DFT results

compound	symmetry	system	method	mean outward shift of the defect site's first shell of neighbours [Å]	largest shift of a host atom [Å]
Hf3ZrNb4N8	P-6m2	neutral Hf-on-Nb antisite (site 2 of 2), 32-atom cell	r2SCAN	0.023	0.023